Calculated properties

vdW-DF-cx predicts that the (110) surface of ScZr4Ru5 (P4/mmm) (9.1 Å film) has an electron work function of 3.8 eV.
PBEsol predicts that a (100) slab of tetragonal potassium manganese antimonide (KMnSb) (#129) (4.5 Å slab) (remark: not the ground state) has an electron work function of 2.3 eV.
rev-vdW-DF2 gives the (110) surface of MoMnFeAl (F-43m) (6.1 Å film) an electron work function of 5.0 eV.
r²SCAN predicts that a (11-20) slab of hexagonal magnesium platinum palladium germanide (Mg4PtPdGe2) (#187) (6.6 Å slab) has an electron work function of 4.1 eV.
HSE06 gives the cubic intermetallic LiNbIrAl(110) surface (#216) (4.3 Å slab) an electron work function of 3.9 eV.
HSEsol gives the monoclinic intermetallic Co2Pt(100) surface (#12) (7.7 Å slab) an electron work function of 4.6 eV.
r²SCAN gives the trigonal intermetallic Co2In3(0001) surface (#164) (10.5 Å slab) an electron work function of 4.3 eV.
LDA predicts that the (110) surface of MgSc5Ir4 (P4/mmm) (8.9 Å film) has an electron work function of 3.6 eV.
r²SCAN predicts that the (100) surface of NbIr2Cu (I4/mmm) (3.9 Å film) has an electron work function of 5.0 eV.
PBEsol gives the (100) surface of Ti8Si (I4/mmm) (17.2 Å film) an electron work function of 3.6 eV.
HSE06 gives the (010) surface of Zr2CoGa (P21/m) (5.6 Å film) an electron work function of 3.9 eV.
HSEsol predicts that a (100) slab of orthorhombic tantalum germanide (Ta2Ge) (#62) (13.6 Å slab) has an electron work function of 3.6 eV.
Experiment gives TiSi2 (Fddd) a work function of 3.95 eV. PBEsol predicts that the C40 titanium disilicide(11-20) surface (6.2 Å slab) has an electron work function of 4.1 eV.
PBEsol gives a (10-11) film of Fe3SnGe (about 8 Å thick (on the ordered crystal's own axes), with Os for the outermost Fe) an electron work function of 4.6 eV.
HISS predicts that the (11-20) surface of VCo2Si3 (R3m) (7.5 Å film) has an electron work function of 4.8 eV.
vdW-DF-cx gives the (110) surface of CaPtAl4 (Cmcm) (12.1 Å film) (remark: doubtful: the cells may differ in a second way, such as a distortion that only some of them made, so their differences needn't come from the stated change) an electron work function of 3.7 eV.